{"compound": "WGeSi", "space_group": "I4mm", "system": "Bi substituting for Ge, 1 in 9", "method": "PET-OMat-S (machine-learned potential)", "substitution energy [eV]": 2.97}
{"compound": "trigonal Zn4Hg4S4TeSe3", "space_group": "P3m1, No. 156", "method": "MACE-MPA-0 (machine-learned potential)", "shear modulus (Hill average) [GPa]": 18.02, "Young's modulus (Hill average) [GPa]": 48.21, "elastic constant C11 [GPa]": 71.39, "elastic constant C12 [GPa]": 37.89, "elastic constant C13 [GPa]": 32.20, "elastic constant C33 [GPa]": 102.0}
{"compound": "tetragonal Mo2Ga5", "space_group": "P4/mbm, No. 127", "method": "PET-MAD-S 1.6 (machine-learned potential)", "energy of formation [eV/atom]": -0.12}
{"compound": "trigonal Cd4SSeTe2", "space_group": "P3m1, No. 156", "method": "HSE", "calculated widest gap near the Fermi level [eV]": 0.900, "calculated gap between filled and empty levels [eV]": 0.900}
{"compound": "Ti2CN", "space_group": "R-3m", "system": "neutral N-on-C antisite, 28-atom cell", "method": "rSCAN", "density of states within about 0.4 eV of the Fermi level [states/eV per atom]": 0.324}
{"compound": "BiScSTe2", "space_group": "R3m", "system": "sheet, 2 layers", "method": "PBE+D3(BJ)", "mean distance to the nearest neighbour [Å]": 2.866, "height between the outermost atoms [Å]": 16.69, "mean spacing of the layers [Å]": 9.835}
{"compound": "monoclinic TaSi3C2Ge2", "space_group": "Cm, No. 8", "system": "Al_Si defect (site 1 of 3), 1 in 9", "method": "GGA-PBEsol", "substitution energy [eV]": 0.13}
{"compound": "rhombohedral InGaAl4N6", "space_group": "R3, No. 146", "method": "DFT-LDA", "hole mass (harmonic mean over directions) [m_e]": 1.065}
{"compound": "rhombohedral ordered In0.6Al0.4As(11-20) surface", "space_group": "R3m, No. 160", "system": "6.3 Å film", "method": "HSE03", "calculated smallest direct gap [eV]": 1.071}
{"compound": "trigonal MnNiSeTe(11-20) surface", "space_group": "P3m1, No. 156", "system": "7.8 Å film", "method": "GGA-PBEsol", "remark": "doubtful", "net moment [μB/atom]": 0.79}
{"compound": "La2ScAlO6", "space_group": "I4/m", "method": "GGA-PBEsol", "volume [Å³/atom]": 11.9}
{"compound": "Hf5C2N3", "space_group": "C2/m", "system": "P substituting for N (site 2 of 2), 1 in 9", "method": "GGA-PBEsol", "density of states within about 0.4 eV of the Fermi level [states/eV per atom]": 0.245}
{"compound": "Mg3Sn", "system": "(0001) slab, about 10 Å thick, with Ag for the outermost Mg", "method": "GGA-PBEsol", "mean distance to the nearest neighbour [Å]": 2.873, "height between the outermost atoms [Å]": 7.510, "distance from a replaced site to the nearest atom of the rest of the film [Å]": 2.830}
{"compound": "Sn7Ge3Si2", "space_group": "P3m1", "method": "GFN1-xTB (tight binding)", "shear modulus (Hill average) [GPa]": 21.99, "Young's modulus (Hill average) [GPa]": 58.48, "elastic constant C11 [GPa]": 85.84, "elastic constant C12 [GPa]": 37.10, "elastic constant C13 [GPa]": 40.75, "elastic constant C33 [GPa]": 111.0}
{"compound": "orthorhombic In2AlSb2As(010) surface", "space_group": "Imm2, No. 44", "system": "13.3 Å film", "method": "GGA-PBEsol", "surface energy [J/m2]": 0.45}
{"compound": "anti-CdI2-type disilver fluoride(11-20) surface", "system": "7.4 Å film", "method": "r²SCAN", "work function [eV]": 4.23}
{"compound": "monoclinic In3Al3AsSb5", "space_group": "Pm, No. 6", "system": "neutral Va_Al defect (next to 4 Sb), 24-atom cell", "method": "GGA-PBEsol", "calculated gap between filled and empty levels [eV]": 0.000}
{"compound": "rhombohedral NaAlSSe(11-20) surface", "space_group": "R3m, No. 160", "system": "16.2 Å film", "method": "DFT-LDA", "electron affinity [eV]": 3.29}
{"compound": "wurtzite Si0.5Ge0.5", "space_group": "P63mc, No. 186", "system": "neutral Si_Ge defect, 48-atom cell", "method": "GGA-PBE", "mean outward shift of the defect site's first shell of neighbours [Å]": -0.045, "largest shift of a host atom [Å]": 0.045}
{"compound": "orthorhombic IrPtO4(100) surface", "space_group": "Cmmm, No. 65", "system": "12.9 Å film", "method": "MACE-MPA-0 (machine-learned potential)", "surface energy [J/m2]": 0.88}
{"compound": "rhombohedral Hg2Mg3S4Se(11-20) surface", "space_group": "R3m, No. 160", "system": "6.2 Å film", "method": "HSE", "ionization energy [eV]": 6.20}
{"compound": "cubic NaCdGa2", "space_group": "Fm-3m, No. 225", "method": "GGA-PBE", "highest zone-centre vibration of the computed cell [cm⁻¹]": 184.3, "Poisson's ratio (Hill average)": 0.412}
{"compound": "tetragonal Tl2NiSnTe4(100) surface", "space_group": "I-42m, No. 121", "system": "4.2 Å film", "method": "GGA-PBEsol", "mean distance to the nearest neighbour [Å]": 2.745, "distance between the film's outermost nuclei [Å]": 2.836, "shortest distance between two atoms [Å]": 2.546}
{"compound": "orthorhombic ordered InTe0.5S0.5(100) surface", "space_group": "Pmn21, No. 31", "system": "8.4 Å film", "method": "HSE06@PBE", "ionization energy [eV]": 5.70}
{"compound": "orthorhombic PtAgCu2", "space_group": "Pmm2, No. 25", "method": "PET-MAD-S 1.6 (machine-learned potential)", "lowest optical phonon at the zone centre (negative if imaginary) [cm⁻¹]": 87.99}
{"compound": "monoclinic Mo2RuN3", "space_group": "Cc, No. 9", "system": "neutral Va_Mo defect (site 2 of 2), 36-atom cell, from the pure elements", "method": "GGA-PBEsol", "defect formation energy [eV]": 1.03}
{"compound": "beta-Si3N4", "space_group": "P63/m", "system": "(0001) surface, 4.4 Å film", "method": "HSE06@PBE", "electron affinity [eV]": 4.08, "experimental value": "Si3N4 (amorphous): electron affinity = 2.1 eV"}
{"compound": "hexagonal AgRhO2(10-10) surface", "space_group": "P63/mmc, No. 194", "system": "10.6 Å film", "method": "GGA-PBEsol", "electron affinity [eV]": 4.68}
{"compound": "monoclinic W2MoSi6(100) surface", "space_group": "C2/m, No. 12", "system": "15.6 Å film", "method": "DFT-LDA", "remark": "doubtful: it includes the strain energy of another functional's geometry", "surface energy [J/m2]": 2.77}
{"compound": "rock-salt hafnium monocarbide", "method": "PET-OMAD-S (machine-learned potential)", "longitudinal speed of sound in a polycrystal [km/s]": 5.841, "transverse speed of sound in a polycrystal [km/s]": 3.520, "elastic Debye temperature [K]": 502.7, "experimental value": "Debye temperature = 549 K (calorimetric, per gram-atom basis, average or preferred value, low-temperature heat capacity)"}
{"compound": "elemental iron", "system": "(001) slab, about 13 Å thick, with Ta for the outermost Fe", "method": "WC", "net moment [μB/atom]": 1.71}
{"compound": "orthorhombic Hf3C2N(001) surface", "space_group": "Immm, No. 71", "system": "19.4 Å film", "method": "GGA-PBEsol", "mean distance to the nearest neighbour [Å]": 2.244, "distance between the film's outermost nuclei [Å]": 17.74, "shortest distance between two atoms [Å]": 2.153}